Computed values

Compound  Space group  Case  Functional  Remark  Result
α-cristobalite SiO2(101) with 4.9 F per nm²  -  etch step (*O)3SiF + FNO(g) → (*O)2SiF2 + *ONO (FNO breaking the Si-O back bond), 1.63 nm² cell  HSE06-D3(BJ)//r2SCAN+rVV10 with a ωB97M-V cluster correction  not checked against measurements  ΔE_ads prior to reaction (< 0 when bound) -0.19 eV; relative energy of the product (separated reactants = 0) 0.43 eV
glassy GeO2  -  reaction Ge-O + HF → Ge-F + H-O of one molecule with one Ge-O bond, one scissile bond of 1.73 Å selected for a low-lying transition state, with 4 O around the target Ge and 2 Ge around the leaving O, whose other bond is at 130° to it  PBE0-D3(BJ) on r2SCAN+rVV10 geometries  a learned potential made the glass; the attacked bond doesn't fully break  calculated HOMO–LUMO gap of the transition-state cell at Γ 5.74 eV; calculated E_g (supercell, Γ, product state) 5.71 eV
V_O defect in the interface region of HfO2 on Si(001)  -  HfO2 on the top face of Si(001), site bonded to 3 Hf in the amorphous HfO2, 6.5 Å from interface 1  DFT-HSE06  one site in one model  total spin magnetic moment (q = +1) 1 Bohr magnetons; nearest Hf–Hf spacing across the vacancy for q = +1 3.36 angstrom; Hirshfeld spin on the main spin-bearing atom, Hf, q = +1 0.27 Bohr magnetons
Re adatom on suspended graphene with a double vacancy in which 4 of the edge carbons are substituted by N  -  -  HSE06+rVV10 on r2SCAN+rVV10 geometries  the same calculation in r2SCAN+rVV10 missed its lab check; a second code binds it more weakly  binding energy at the most stable site, relative to the free atom (positive = bound) 6.98 eV; penetration transition-state energy vs. free atom -6.99 eV
tetragonal calcium nickel nitride  No. 131  monocrystalline with (101) top facet, current flow along [010], zero surface specularity  r2SCAN + a Boltzmann size-effect model  not checked against measurements; its bulk resistivity comes from a calculation that missed its lab check  thin-film resistivity at 295 K and 5 nm thickness 5.59 μΩ cm; thin-film resistivity at 295 K and 10 nm thickness 4.16 μΩ cm; thin-film resistivity at 295 K and 20 nm thickness 3.42 μΩ cm
[TiO(CH4N2O)(OH)2(H2O)2]⁰(aq)  -  octahedral, singlet, ligand bound by 1 carbonyl O; ligand, in any protonation state: urea  ωB97M-V/SMD//B3LYP-D4 with 12 explicit outer waters  -  total IAO charge on the outer water molecules -0.08 e
bare W(110)  -  reaction [C4H7O]* + Mo(PhEt)2 → [C4H7O]Mo(PhEt)* + PhEt (Mo(PhEt)2 = bis(ethylbenzene)molybdenum) at a full inhibitor layer of butanal (bound by butanal → C4H7O* + ½ H2; 4.0 per nm²), less one molecule per cell,, 1.48 nm² cell  optB88-vdW//r2SCAN+rVV10  not checked against measurements; from a constrained structure, not a true saddle; the true top may be higher  transition-state energy referenced to the reactants at infinite separation 0.56 eV; activation barrier from the adsorbed state 1.81 eV
amorphous In-Ga-Zn-O (In:Ga:Zn = 10:1:1)  -  O atom (of a hydroxyl; neighbours In at 2.24 Å (which has 6 O), In at 2.40 Å (6 O), In at 2.44 Å (6 O); H at 0.967 Å; 0.97 Å from the defect) at an O vacancy holding two H (charge +2; as one H on metal and a hydroxyl; the missing O was bonded to 4 In; nearest metals In at 2.1 Å, In at 2.2 Å, In at 2.3 Å, In at 2.3 Å and In at 3.4 Å)  HSE06 ΔSCF on r2SCAN geometries  a learned potential made the glass; without the cell's charged background, about 0.2 eV higher per unit of positive charge  ΔBE(O 1s) relative to the O mean in the defect-free film 1.66 eV
intermediate in the aqueous cleavage of the Ge-O bond of GeH2(GeH3)-OH (a cluster model of germanium) by HF with H3O⁺  -  3 further explicit waters, etchant at 1 mol/L, its parts already together, associative path; at this point: adduct  B3LYP-D4/C-PCM  -  length of the Ge–O bond to the leaving group 2.420 angstrom; new Ge–F bond length 1.909 angstrom; angle θ between the newly formed bond and the bond to the leaving group (LG) 175 °
amorphous In-Ga-Zn-O (In:Ga:Zn = 1:3:6)  -  O atom (bonded to 2 In and 1 Zn at 1.90 to 2.08 Å), melt-quench model no. 1, without defects  HSE06 on r2SCAN geometries  such values missed their lab check; a learned potential made the glass; the sign means little, as η is near 1  C_Q(¹⁷O) 4.86 MHz
N(CH3)2/MoSi2(110) adlayer (tetragonal, Mo/Si-terminated substrate)  -  simulation cell of 1.25 nm² in the surface plane  r2SCAN+rVV10//rev-vdW-DF2  not checked against measurements; the surface itself rearranges; a forced packing, past saturation  mean energy of formation per adspecies at a surface density of 7.2 nm⁻², relative to CH4(g), NH3(g) and H2(g) 2.82 eV
amorphous GaZnO_x (Ga/Zn = 2/1)  -  O atom (bonded to 3 Ga; 3.23 Å from the defect) at interstitial H (charge -1; as H on metal; nearest metals Ga at 1.6 Å, Zn at 1.8 Å, Ga at 2.9 Å, Ga at 3.2 Å and Zn at 3.2 Å)  LAK on r2SCAN geometries  such values missed their lab check; a learned potential made the glass; usually not the lowest form at this charge; includes a lasting rearrangement of the glass  C_Q(¹⁷O) 5.45 MHz